| Formula | System | Theory | Remark | ΔE_bulk of the parent phase relative to the m-phase (P21/c) [meV per cation] |
|---|---|---|---|---|
| polar o-phase (Pca21) HfO2 (011) film with 10 layers of metal ions and vacuum on both sides | without surface passivation, polar axis along [001] | LDA on r2SCAN+rVV10 geometries | not checked against measurements | 48.6 |
| polar o-phase (Pca21) ZrO2 (100) film with 6 layers of metal ions and vacuum on both sides | polar axis: c, in-plane lattice: relaxed, reference area: as cut, adsorbates: none | HSE06 on r2SCAN+rVV10 geometries | not checked against measurements | 62.7 |